Calculated properties

Formula, Case, Functional, Result
ZB GaAs, "complex formed by a B-for-Ga substitution and H in an interstitial position, charge 0, C3v symmetry", PBEsol at r2SCAN's lattice, "bond length r(B–H) at the defect centre (64-site cell, one-point Brillouin-zone sampling) 1.268 Å"
periclase (MgO), "complex formed by a B-for-Mg substitution and H in an interstitial position, charge 0, C3v symmetry", RPBE at r2SCAN's lattice, length of the defect's B-H bond 1.142 Å